Computed values

compound & system & theory & remark & G(top) − G(bottom) at 25 °C for the two points that set the ωB97M-V barrier [kJ/mol] \\
\hline
Si etch reaction in which HF(aq) and H3O⁺(aq) cleave the Si-Si bond of the model cluster Si(SiH3)3-SiH3 & 3 more waters included explicitly, 1 mol dm⁻³ etchant with its components already associated, proceeds directly with no adduct & B3LYP-D4/C-PCM & this method missed its lab check & 192.4 \\
cleavage of the Ga–N bond by HCl in water for the Ga(OH)F(H2O)-NHGa(OH)2(H2O) cluster model of GaN & 3 additional explicit water molecules, 1 M preassociated etchant, incoming ligand binds to the metal first & B3LYP-D4/C-PCM & this method missed its lab check; the metal has fewer neighbors than in many solids, so may react far more easily than its film; the metal may hold too few waters; ωB97M-V's barriers on metals are below measured ones; forms with a further bridge, which can be much lower, were left out & 63.0 \\
the aqueous cleavage of the Si-O bond of SiF3-OSi(OH)3 (a cluster model of SiO2) by H2O2 (keeping its O-O bond) & 3 further explicit waters, etchant at 1 mol/L, associative path & B3LYP-D4/C-PCM & this method missed its lab check & 52.0 \\
the aqueous cleavage of the Si-Si bond of Si(OH)2-Si on an edge of a ten-atom cage cut from silicon and capped with H, as on a (100) face (a cluster model of silicon) by water (helped by H3PO4) & 3 further explicit waters, etchant at 1 mol/L, associative path & B3LYP-D4/C-PCM & this method missed its lab check & 96.5 \\
Si-H cleavage, SiH2(GeH3)-H cluster for SiGe, F⁻ with NH4⁺, aqueous & with 3 extra water molecules treated explicitly, 1 mol L⁻¹ preassembled etchant, via an associative pathway & B3LYP-D4/C-PCM & this method missed its lab check & 110.3 \\
wet chemical oxidation of the Si-Ge bond in SiGe (cluster model SiH2(GeH3)-GeH3) by aqueous H2O2 & explicit solvation by 6 extra waters, 1 molar etchant, oxidation in more than one elementary step & B3LYP-D4/C-PCM & this method missed its lab check; ωB97M-V's barriers for Ge and SiGe are far above those from measured etch rates & 118.8 \\
Si–O bond cleavage of SiH(CH3)2–OSiH3 by the F⁻ anion in aqueous solution (cluster model of a silylated oxide or low-k dielectric film) & associative attack at 1 molar etchant, with 3 more water molecules included explicitly & B3LYP-D4/C-PCM & this method missed its lab check & 82.7 \\
the aqueous cleavage of the Hf-O bond of Hf(OH)F2-OHf(OH)3 (a cluster model of HfO2) by water & 3 further explicit waters, in pure water, hydrolysis & B3LYP-D4/C-PCM & this method missed its lab check; the metal has fewer neighbors than in many solids, so may react far more easily than its film; the metal may hold too few waters; ωB97M-V's barriers on metals are below measured ones; forms with a further bridge, which can be much lower, were left out & 53.2 \\
attack of OH⁻(aq) that breaks the Zr–O bond of Zr(OSiH3)2(OH)-OSiH3 (a cluster representing zirconium silicate) & 3 additional explicit water molecules, 1 M etchant, hydrolysis & B3LYP-D4/C-PCM & this method missed its lab check; the vibrations don't confirm a saddle; the metal has fewer neighbors than in many solids, so may react far more easily than its film; the metal may hold too few waters; ωB97M-V's barriers on metals are below measured ones; forms with a further bridge, which can be much lower, were left out & 50.8 \\
the aqueous cleavage of the Y-O bond of YF2(H2O)-OY(OH)2(H2O) (a cluster model of Y2O3) by HF2⁻ & 3 further explicit waters, etchant at 1 mol/L, a path on which the metal first binds the new group & B3LYP-D4/C-PCM & this method missed its lab check; another path, with a much lower barrier, may be taken instead; the metal has fewer neighbors than in many solids, so may react far more easily than its film; the metal may hold too few waters; ωB97M-V's barriers on metals are below measured ones; forms with a further bridge, which can be much lower, were left out & 34.0 \\
aqueous cleavage of the In-O bond of In(OH)2(H2O)-OZn(OH)(H2O)2 (a cluster model of an oxide of In, Ga, Zn or Sn, such as IGZO or ITO) by HF with H3O⁺ & 3 additional explicit water molecules, 1 M preassociated etchant, incoming ligand binds to the metal first & B3LYP-D4/C-PCM & this method missed its lab check; the metal has fewer neighbors than in many solids, so may react far more easily than its film; the metal may hold too few waters; ωB97M-V's barriers on metals are below measured ones; forms with a further bridge, which can be much lower, were left out & 43.8 \\
HF-induced splitting of Ge(SiH3)3-SiH3 (SiGe model cluster) at its Ge–Si bond with H3O⁺ as co-reactant under aqueous conditions & 3 more waters included explicitly, 1 mol dm⁻³ etchant with its components already associated, proceeds directly with no adduct & B3LYP-D4/C-PCM & this method missed its lab check; a lower path may exist; ωB97M-V's barriers for Ge and SiGe are far above those from measured etch rates & 204.6 \\
cleavage of the Si–O bond by H3PO4 in water for the Si(OSiH3)(OH)2-OSiH3 cluster model of SiO2 & associative attack at 1 molar etchant, with 6 more water molecules included explicitly & B3LYP-D4/C-PCM & this method missed its lab check & 67.0 \\
aqueous TaO(OH)2-OTaO(OH)2 + F⁻ reaction (Ta–O cleavage, Ta2O5 cluster model) & 1 M etchant, 2 more waters treated explicitly, bond from the metal to the incoming group forms first & B3LYP-D4/C-PCM & this method missed its lab check; rough, as its top isn't a saddle; the metal has fewer neighbors than in many solids, so may react far more easily than its film; the metal may hold too few waters; ωB97M-V's barriers on metals are below measured ones; forms with a further bridge, which can be much lower, were left out & 35.1 \\
aqueous Ge(OH)3-OGe(OH)3 + F⁻ reaction (Ge–O cleavage, GeO2 cluster model) & associative attack at 1 molar etchant, with 2 more water molecules included explicitly & B3LYP-D4/C-PCM & this method missed its lab check & 46.3 \\
wet chemical oxidation of the Al-P bond in AlP (cluster model AlCl2(H2O)-PH2) by aqueous H2O2 & explicit solvation by 3 extra waters, 1 molar etchant, oxidation in more than one elementary step & B3LYP-D4/C-PCM & this method missed its lab check; the metal has fewer neighbors than in many solids, so may react far more easily than its film; the metal may hold too few waters; ωB97M-V's barriers on metals are below measured ones & 54.9 \\